First-principles data

Within DFT (r2SCAN), MnFe3 (space group I4/mmm) is found to have a resistivity times mean free path along worst axis of 21.4 ×10⁻¹⁶ Ω m² and a spin polarisation of current of 23 %.

Within DFT (r2SCAN), PdIrCo2 (space group P4/mmm, No. 123) is found to have an absorption of a small sphere in water (400 to 700 nm) of 12 μm²/μm³ and an absorption of a small sphere in water (700 to 1350 nm) of 3.0 μm²/μm³.

CaYAu2 (space group Amm2) was studied in DFT (r2SCAN), where its permittivity at 633 nm (ε1) equals -6.1 and its permittivity at 633 nm (ε2) equals 9.3.

Within DFT (r2SCAN), SnPd14Y (space group P4/mmm, No. 123) is found to have a volume of 15.7 Å³/atom.

ordered BaAg2In1.5Ga0.5 (space group P-4m2, No. 115) was studied in DFT (r2SCAN), where its plasma frequency equals 4.37 eV, its rms Fermi velocity equals 5.59 ×10⁵ m/s, its resistivity times mean free path equals 15.5 ×10⁻¹⁶ Ω m², its lowest plasma frequency equals 3.35 eV, its highest plasma frequency equals 4.80 eV and its resistivity times mean free path along best axis equals 12.4 ×10⁻¹⁶ Ω m².

Zn3Ba4Ge (space group Pmm2, No. 25) was studied in DFT (r2SCAN), where its magnetisation equals 0.016 T and its spin polarisation at Fermi level equals 6 %.

Within DFT (r2SCAN), TcVNaS3 (space group P-1, No. 2) is found to have a Curie Weiss temperature of -308 K.

NiFe3P2 (space group Pmc2_1, No. 26) was studied in DFT (r2SCAN), where its formation energy equals -0.32 eV/atom.